Benchmark for NaGe (P21/c)

Density
- calculated, DFT-r2SCAN: 3.16 g/cm³
- experiment: 3.09 g/cm³ (monoclinic)
- experiment: 3.14 g/cm³ (monoclinic, X-ray density)